DFT results

[LDA] zinc-blende mercury(II) sulfide: bulk modulus = 67 GPa; vs observed: HgS (phase not stated): bulk modulus 68.6 GPa
[LDA] ZnPb2SeTe2 in P3m1, no. 156, external pressure of 3 GPa: bulk modulus = 68 GPa
[PET-OMat-S (machine-learned potential)] ScMg3 in Pm-3m, on the lattice of ScIn3: bulk modulus = 40 GPa
[PBEsol] HgZn3S4 in P3m1: volume = 20.7 Å³ per atom